First-principles data

formula & space group & system & functional & remark & result \\
\hline
PtNiGeSi & Pmn21 & (010) surface, 10.8 Å film & WC & - & work function Φ 4.6 eV \\
LiIO3 & P63 & neutral Li-on-I antisite, 30-atom cell, from the pure elements & PBE+D3(BJ) & doubtful: it includes the strain energy of another functional's geometry & energy of formation 2.9 eV \\
HfGeO4 & I41/a & (001) surface, 10.6 Å film & PBEsol & - & ionization energy 7.6 eV \\
ScGeSbTe4 & R3m & sheet, 1 layer & rSCAN & doubtful & CBM depth below vacuum 4.6 eV \\